ωB97M-V//ωB97X-D3(BJ) gives the gas-phase dissociative electron attachment e⁻ + AuMe(PF3) → AuMe + PF3⁻ (remark: not checked against measurements) an Eth (thermochemical, 0 K) of 1.80 eV.
r2SCAN-D4//ωB97X-D3(BJ) gives the gas-phase dissociative ionization e⁻ + Zn(tBu) → Zn + tBu⁺ + 2 e⁻ (remark: not checked against measurements) an Eth (thermochemical, 0 K) of 7.05 eV.
ωB97M-V//ωB97X-D3(BJ) predicts that the dissociative attachment of a free electron to GeOCl (gas phase, products GeO⁻ and Cl) (remark: not checked against measurements) has an Eth (thermochemical, 0 K) of 1.17 eV.
PBE0-D3(BJ)//ωB97X-D3(BJ) predicts that the gas-phase fragmentation of AlCl2(NSi2H6) into separated NSi2H6⁺ (isomerized) and AlCl2⁻ ions by inelastic electron scattering (remark: not checked against measurements) has an Eth (thermochemical, 0 K) of 8.21 eV.
CCSD(T)//ωB97X-D3(BJ) gives Mo(CO)⁻ formation through loss of neutral PH3 in DEA to gaseous Mo(CO)(PH3) (remark: not checked against measurements; some of this molecule's thresholds have a large triples correction; a ground state's spin is unsure; the neutral has a lower form) an Eth (thermochemical, 0 K) of 0.14 eV.
ωB97M-V//ωB97X-D3(BJ) gives the gas-phase dissociative ionization e⁻ + FeCpH → FeH⁺ + Cp + 2 e⁻ (remark: not checked against measurements) an Eth (thermochemical, 0 K) of 11.17 eV.
B2GP-PLYP-D3(BJ)//ωB97X-D3(BJ) gives the dissociative attachment of a free electron to AlCl2Br (gas phase, products AlClBr⁻ and Cl) (remark: not checked against measurements) an Eth (thermochemical, 0 K) of 2.52 eV.
PBE0-D3(BJ)//ωB97X-D3(BJ) predicts that the ionizing collision of an electron with a free CHF2CN molecule producing CHFCN + F⁺ + 2e (parent molecule: difluoroacetonitrile) has an Eth (thermochemical, 0 K) of 21.78 eV.
ωB97M-V//ωB97X-D3(BJ) predicts that gas-phase negative ion formation via e⁻ + SiH2I2 → SiH2I + I⁻ (remark: not checked against measurements) has an Eth (thermochemical, 0 K) of 0.12 eV.
B2GP-PLYP-D3(BJ)//ωB97X-D3(BJ) gives the gas-phase dissociative electron attachment e⁻ + SnMe3(OSiH3) → SnMe2(OSiH3)⁻ + CH3 (remark: not checked against measurements) an Eth (thermochemical, 0 K) of 0.71 eV.
CCSD(T)//ωB97X-D3(BJ) predicts that gas-phase negative ion formation via e⁻ + SO2Br2 → SOBr2 + O⁻ (remark: not checked against measurements) has an Eth (thermochemical, 0 K) of 2.53 eV.
r2SCAN-D4//ωB97X-D3(BJ) predicts that the gas-phase dissociative electron attachment e⁻ + GeMe3(SiCl3) → GeMe2(SiCl3) + CH3⁻ (remark: not checked against measurements) has an Eth (thermochemical, 0 K) of 3.19 eV.